Task: estimate the ωB97X-D3(BJ) result for gaseous CHFCl2⁺ (doublet, cation of: dichlorofluoromethane).
Answer: F–C–H angle 115 deg